r²SCAN+rVV10 predicts that a cluster of 5 Ag atoms on the bare TiN(100) surface (energetically best arrangement flat on the substrate) has a shortest Ag-Ag distance within the cluster of 2.67 Å, a shortest distance to a surface N atom of 2.51 Å, a net Bader charge on the cluster of -0.57 e, a net Hirshfeld spin moment on the cluster of 0.0 μB and an adhesion energy against the free cluster frozen in this shape (positive if bound) of 4.02 eV.